{"compound": "MgHgZn2Te4(11-20) surface", "space_group": "P3m1", "system": "d_slab = 8.8 Å", "method": "HSE06", "surface energy per unit area [J m⁻²]": 0.19}
{"compound": "Ti3Fe2Pd", "space_group": "P4/mmm", "system": "(110) surface, 4.1 Å film", "method": "EAM (force field)", "surface energy per unit area [J m⁻²]": 1.70}